Ag2SiTe3 in P21/c, (010) surface, 3.6 Å film
functional: EV93
CBM depth below vacuum: 3.3 eV

L12 Pd$_{3}$Ti, Co-for-Ti substitution, 1 in 8
functional: DFT (r2SCAN)
DOS near E$_{F}$ (about ±0.4 eV): 0.432 states/eV per atom
degree of spin polarisation around E$_{F}$: -37.48 %
net spin magnetisation per cell: 3.029 Bohr magnetons
maximum atom-resolved spin moment: 2.334 Bohr magnetons

Mg-Mn-Ni compound Mg$_{8}$MnNi$_{15}$ in R$\bar{3}$m
functional: DFT (r2SCAN)
DOS near E$_{F}$ (about ±0.4 eV): 0.820 states/eV per atom
maximum atom-resolved spin moment: 3.498 Bohr magnetons

Mn6AlGa in P4/mmm
functional: DFT (PBEsol)
average volume per atom: 11 Å^3/atom

Ti-Mn-Al compound Ti$_{3}$Mn$_{8}$Al in P3m1, neutral Ti monovacancy (next to 1 Al, 12 Mn and 3 Ti), 36-atom cell
functional: MS-B86bl
DOS near E$_{F}$ (about ±0.4 eV): 1.038 states/eV per atom

TaNb$_{2}$C$_{3}$ (tantalum niobium carbide) in P4/nmm
functional: DFT (PBEsol)
remark: without LO-TO splitting
highest optical phonon frequency at Γ: 643 cm^-1

VWCo$_{2}$Ge$_{2}$ (vanadium tungsten cobalt germanide) in Pmn2$_{1}$
functional: MACE-MPA-0 (machine-learned potential)
transverse acoustic velocity v$_{T}$ in polycrystalline form: 2.397 km/s
Debye temperature (elastic): 341.9 K

Si$_{2}$CGe in C2, (100)-oriented surface, 12.0 Å film
functional: hybrid DFT (HSE06)
CBM depth below vacuum: 4.6 eV

Nb-Pd-Bi compound Nb$_{2}$Pd$_{9}$Bi in P4/mmm, Ta-for-Nb substitution, 1 in 4
functional: WC
remark: doubtful: it includes the strain energy of another functional's geometry
substitution energy E$_{sub}$: -0.2 eV

ZnAl2Se4 in I41/amd
functional: DFT (PBEsol)
lattice constant a: 7.458 Å
c-axis lattice parameter: 10.54 Å

NbPd4 in I4/m, (100) surface, 15.6 Å film
functional: DFT (r2SCAN)
E$_{vac}$ − E$_{F}$: 4.4 eV

Sc$_{4}$HfN$_{4}$ (scandium hafnium nitride) in R$\bar{3}$m, neutral Hf monovacancy, 36-atom cell, from the pure elements
functional: DFT (r2SCAN)
remark: doubtful
formation enthalpy: 4.0 eV

BaCaZn in C2/m, (110) surface, 8.5 Å film
functional: SCAN+rVV10
E$_{vac}$ − E$_{F}$: 2.3 eV

HgPb$_{2}$O$_{2}$Cl$_{2}$ in C2/m, 2D sheet, 2 layers
functional: rev-vdW-DF2
E$_{vac}$ − E$_{VBM}$: 6.1 eV

ordered Sn$_{0.4}$Ge$_{0.6}$Se$_{0.4}$Te$_{0.6}$ in R3m
functional: DFT (PBEsol)
remark: without LO-TO splitting
highest optical phonon frequency at Γ: 171 cm^-1

MgB4 in Pnma, Pb substituting for B (4-fold site), 1 in 32
functional: DFT (PBEsol)
calculated HOMO-LUMO gap: 0.000 eV

Au2Ag3 in Immm
functional: MACE-MPA-0 (machine-learned potential)
bulk modulus B: 98 GPa

Mg2AgInSe4 in I-42m
functional: hybrid DFT (HSE06)
C44: 23.17 GPa
Poisson's ratio (Voigt–Reuss–Hill average): 0.352
v$_{L}$ (polycrystal): 3.968 km/s
transverse acoustic velocity v$_{T}$ in polycrystalline form: 1.897 km/s
Debye temperature (elastic): 211.2 K

Ce$_{2}$Si$_{7}$ (cerium silicide) in Cmmm, Sn-for-Si substitution (4-fold site), 1 in 28
functional: DFT (PBEsol)
substitution energy E$_{sub}$: 0.9 eV

Li$_{2}$MgBr$_{4}$ (lithium magnesium bromide) in Cmmm, Au-for-Mg substitution, 1 in 8
functional: MGGAC
net spin magnetisation per cell: 1.01 Bohr magnetons
maximum atom-resolved spin moment: 0.461 Bohr magnetons

HfPdAgAl in F-43m, (110) surface, 13.6 Å film
functional: rev-vdW-DF2
surface energy: 1.6 J/m^2

Sc$_{3}$SbSe$_{2}$ in C2/c, (010)-oriented surface, 11.7 Å film
functional: MACE-MPA-0 (machine-learned potential)
surface energy: 0.7 J/m^2

CaZn2Al2 in I4/mmm
functional: MACE-MPA-0 (machine-learned potential)
Hill shear modulus: 31.99 GPa
VRH-averaged elastic modulus E: 80.97 GPa
C11: 85.37 GPa
C12: 33.10 GPa
C13: 45.42 GPa
C33: 107.2 GPa

Mg$_{2}$VO$_{3}$ (magnesium vanadium oxide) in Immm
functional: DFT (r2SCAN)
lattice constant a: 2.960 Å
cell length b: 4.251 Å
c-axis lattice parameter: 9.061 Å